Simulation summary

A Zn atom (bonded to 4 O; 3.34 Å from the defect) at an O vacancy holding one H (charge +1; as H on metal; the missing O was bonded to 3 In and 1 Zn; nearest metals Zn at 1.8 Å, In at 2.2 Å, In at 2.3 Å, In at 2.5 Å and Zn at 3.0 Å) in a-InGaZnO4 was studied in LAK on r2SCAN geometries (remark: such values missed their lab check; a learned potential made the glass), where its ⁶⁷Zn C_Q equals -13.8 MHz.